DFT results

amorphous SiO2 with 4.1 OH per nm², reaction O-H* + O-Mn(iPr-amd)* → (O)2Mn* + HiPr-amd (later ligand exchange; following O-H* + Mn(iPr-amd)2 → O-Mn(iPr-amd)* + HiPr-amd; the grafted Mn is bonded to one O and one OH of the surface; iPr-amd = N,N'-diisopropylacetamidinato), 1.45 nm² cell
functional: r2SCAN+rVV10
remark: one patch of a glass that a learned potential made
R(H-N) in the transition-state geometry, new bond: 1.42 angstrom
R(O-H) in the transition-state geometry, bond broken: 1.12 angstrom
TS bond length of the shorter of the two Mn–N bonds that are cleaved: 2.04 angstrom
TS bond length of the longer of the two Mn–N bonds that are cleaved: 2.27 angstrom
lower bound on ν‡ (imaginary mode, absolute value): 562 1/cm

hydroxylated β-Ga₂O₃(010) with 5.8 terminal and 5.8 bridging OH/nm², reaction O-H* + In(NMe2)3 → O-In(NMe2)2* + HNMe2 (first ligand exchange), A = 1.37 nm² per surface cell
functional: r2SCAN+rVV10
R(H-N) in the transition-state geometry, new bond: 1.27 angstrom
R(In-O) in the transition-state geometry, new bond: 2.19 angstrom
R(O-H) in the transition-state geometry, bond broken: 1.21 angstrom
R(In-N) in the transition-state geometry, bond broken: 2.14 angstrom
lower bound on ν‡ (imaginary mode, absolute value): 424 1/cm

4H-SiC(0001) slab whose top Si atoms each carry one OH, reaction O-H* + Ti(NMe2)4 → O-Ti(NMe2)3* + HNMe2 (first ligand exchange), A = 0.98 nm² per surface cell
functional: r2SCAN+rVV10
remark: on the hexagonally stacked one of this polytype's two terraces
R(H-N) in the transition-state geometry, new bond: 1.31 angstrom
R(Ti-O) in the transition-state geometry, new bond: 3.47 angstrom
R(O-H) in the transition-state geometry, bond broken: 1.19 angstrom
R(Ti-N) in the transition-state geometry, bond broken: 2.04 angstrom
lower bound on ν‡ (imaginary mode, absolute value): 683 1/cm